Computed values

At the optB88-vdW//rev-vdW-DF2 level, the reaction of adsorbed Mo(NH)Br to form adsorbed Mo(HBr)N at the molybdenum/nitrogen-terminated (001) face of beta-phase Mo2N (remark: this method puts whole depositions too far uphill) shows a surface reaction energy ΔE, each adsorbate in its own cell of 2.39 eV.
At the r2SCAN+rVV10 level, the reaction Hf(NEtMe)4 → HfC12H32N4(H)* (in which the surface's O-H bond parts, with what it took from the surface in brackets; Hf(NEtMe)4 = tetrakis(ethylmethylamido)hafnium) at a full inhibitor layer of bis(dimethylamino)dimethylsilane (bound by SiMe2(NMe2)2 + H* → SiC4H12N* + C2H7N; 1.7 per nm²) on amorphous HfO2 with 6.7 OH/nm² (in-plane cell area 1.19 nm²) (remark: not checked against measurements; a product has no bond to the surface, and might desorb; one patch of a glass that a learned potential made) shows a reaction energy with the products still adsorbed, referenced to the separated reactants of -0.72 eV.
According to optB88-vdW//r2SCAN+rVV10, the reaction Ru(PhEt)(Et-chd) → Ru(PhEt)* + Et-chd (Ru(PhEt)(Et-chd) = (1-ethyl-1,4-cyclohexadiene)(ethylbenzene)ruthenium) on amorphous WO3 with 4.1 OH per nm² (a model of tungsten's native oxide) (1.46 nm² cell) (remark: not checked against measurements; its electronic state is in doubt; may be too low, as electrons probably enter the slab's coarsely sampled conduction band; one patch of a glass that a learned potential made) has a reaction energy between isolated reactants and isolated products of -0.21 eV.
At the rev-vdW-DF2//r2SCAN+rVV10 level, the reaction O-H* + MoO2Cl2 → O-MoO2Cl* + HCl (first ligand exchange) on anatase TiO2(001) with a terminal hydroxyl coverage of 4.7 OH/nm² (in-plane supercell area 1.28 nm²) (remark: not checked against measurements) shows an energy of the separated products relative to the separated reactants of -0.07 eV, a ΔE_rxn from the separated reactants to the separated products, at the most favourable site found of -0.32 eV, an energy of the adsorbed products relative to the separated reactants, before desorption of -0.54 eV and a desorption energy of the volatile product of 0.47 eV.
According to rev-vdW-DF2//r2SCAN+rVV10, the reaction OctSH → C8H17S* + H* (by S-H scission; OctSH = 1-octanethiol) on bare molybdenum(110) (in-plane cell area 1.54 nm²) (remark: not checked against measurements) has a reaction energy with the products still adsorbed, referenced to the separated reactants of -3.86 eV.
At the RPBE//rev-vdW-DF2 level, the loss of one H atom from adsorbed CHOH to the Ni/Si-terminated NiSi(111) surface, leaving HCO* and H* (remark: not checked against measurements) shows a surface reaction energy ΔE, each adsorbate in its own cell of -1.22 eV.
According to rev-vdW-DF2//r2SCAN+rVV10, the reaction Si-H* + SiH4 → Si-SiH3* + H2 on Si(110) surface with each topmost Si atom capped by one hydrogen atom (in-plane cell area 1.25 nm²) (remark: not checked against measurements) has a reaction energy with the products still adsorbed, referenced to the separated reactants of -0.16 eV, a reaction energy between isolated reactants and isolated products of -0.11 eV and a ΔE_des (gaseous product) of 0.05 eV.
At the HSE06-D3(BJ)//r2SCAN+rVV10 level, the reaction O-H* + AlMe2(OiPr) → O-AlMe(OiPr)* + CH4 (AlMe2(OiPr) = isopropoxodimethylaluminium) at a full inhibitor layer of acetic acid (bound by AcOH + OH* → C2H3O2* + H2O; 3.4 per nm²) on amorphous SiO2 with 4.1 OH/nm² (in-plane cell area 1.45 nm²) (remark: not checked against measurements; one patch of a glass that a learned potential made; the slab has a lower form) shows a reaction energy with the products still adsorbed, referenced to the separated reactants of -2.52 eV.
According to RPBE//rev-vdW-DF2, the reaction N2* → 2 N* on Al-terminated γ-TiAl(110) (remark: not checked against measurements) has a surface reaction energy ΔE, each adsorbate in its own cell of -2.77 eV.
At the rev-vdW-DF2//r2SCAN+rVV10 level, the reaction O-[C4H12NSi]* + HfCl4 → O-HfCl3* + [C4H12NSi]Cl at a full inhibitor layer of bis(dimethylamino)dimethylsilane (bound by SiMe2(NMe2)2 + H* → SiC4H12N* + C2H7N; 3.1 per nm²), less one molecule per cell, on amorphous Ta2O5 with 4.7 OH/nm² (in-plane cell area 1.27 nm²) (remark: not checked against measurements; one patch of a glass that a learned potential made; other bonds change too; the slab has a lower form) shows a reaction energy between isolated reactants and isolated products of -0.74 eV.
According to RPBE//rev-vdW-DF2, the dissociation of adsorbed Hf(N(CH3)2)(NH3) into adsorbed Hf(NH3) and adsorbed N(CH3)2 on Hf/N-terminated HfN(100) (remark: this method puts whole depositions too far uphill; the program warned about an electronic state) has a surface reaction energy ΔE, each adsorbate in its own cell of 0.62 eV.
At the r2SCAN+rVV10 level, the reaction [C2H4S]H* + RuO4 → [C2H4S]ORuO2(OH)* at a full inhibitor layer of ethanethiol (bound by EtSH → C2H5S* + ½ H2; 6.1 per nm²) on bare Cu(111) (1.48 nm² cell) (remark: not checked against measurements; a product has no bond to the surface, and might desorb; other bonds change too) shows a reaction energy with the products still adsorbed, referenced to the separated reactants of -1.83 eV.
At the optB88-vdW//r2SCAN+rVV10 level, the reaction [S]* + Mo(CO)6 → [S]Mo(CO)5* + CO at a full inhibitor layer of benzenethiol (bound by PhSH → C6H5* + S* + ½ H2; 2.0 per nm²) on bare W(110) (1.48 nm² cell) (remark: not checked against measurements) shows a reaction energy with the products still adsorbed, referenced to the separated reactants of -1.31 eV and a reaction energy between isolated reactants and isolated products of 0.25 eV.
At the optB88-vdW//rev-vdW-DF2 level, the fragmentation of adsorbed Ta(CH3)3 into Ta(CH3)2 and CH3 adspecies on Si-terminated TaSi2(10-12) (remark: this method puts whole depositions too far uphill; the surface itself rearranges) shows a surface reaction energy ΔE, each adsorbate in its own cell of -0.48 eV.
According to r2SCAN+rVV10, the reaction CH3* + H* → CH4(g) (recombinative desorption) at two neighbouring top atoms (Ga-CH3 and Ga-H) on otherwise H-covered GaN(0001), with one In atom in the nearest like top site that isn't bonded to the site (H on three top atoms in four, 1.05 nm² cell) (remark: not checked against measurements) has an energy change of reaction, final state = separated products of 2.09 eV, a pre-desorption reaction energy (to adsorbed products) of 2.04 eV and a desorption energy of the volatile product of 0.06 eV.
According to optB88-vdW//rev-vdW-DF2, SiCl3CH3* dissociation into CH3* and SiCl3* on Ru(0001) (remark: not checked against measurements) has a surface reaction energy ΔE, each adsorbate in its own cell of -1.22 eV.